Computed values

With PBE, we obtain for TiMn2As [I41/amd] a V/N of 13 Å³/atom. With PBEsol, we obtain for BaMnPAs [I4/mmm] (at 1 GPa) a V/N of 22 Å³/atom. Calculations on FePtNi6 [Fm-3m] with PBEsol yield a V/N of 11 Å³/atom. With MACE-MPA-0 (machine-learned potential), we obtain for HfVO4 [P21] (remark: doubtful) a V/N of 12 Å³/atom. With PBE, we obtain for ZnCdSn2O6 [Cm] a V/N of 14 Å³/atom. With PBE, we obtain for ordered Ta0.5Nb0.5N [Pmm2] a V/N of 11 Å³/atom. Calculations on AlGa5P3As3 [P3m1] (at 4.5 GPa) with GFN1-xTB (tight binding) yield a V/N of 22 Å³/atom. With PET-OMAD-S+D3(BJ) (machine-learned potential), we obtain for ordered Ta0.25Nb0.75P [Cc] (ordered, space group Cc, 50% unlike pairs) a V/N of 15 Å³/atom. With PBE, we obtain for Pt2CuAl [P4/mmm] a V/N of 14 Å³/atom. Calculations on Mo3Ru6Co [P3m1] ((0001)-plane biaxial strain: -2.25%) with PBEsol yield a V/N of 13 Å³/atom. Calculations on In5AlN6 [Cm] (at 2.5 GPa) with GFN1-xTB (tight binding) yield a V/N of 16 Å³/atom. With PBE, we obtain for GaAlSe3 [Pmn21] a V/N of 28 Å³/atom. Calculations on B3Sb2As [Imm2] with PBEsol yield a V/N of 16 Å³/atom. With PBEsol, we obtain for ZrTi3Si3Ge [Pm] (-1.5% biaxial strain in the (001) plane) a V/N of 15 Å³/atom. Calculations on ordered Hg0.5Zn0.5S [R3m] ((0001)-plane biaxial strain: +2%) with PBE yield a V/N of 24 Å³/atom. With PBE, we obtain for γ-trigermanium tetranitride a V/N of 10 Å³/atom.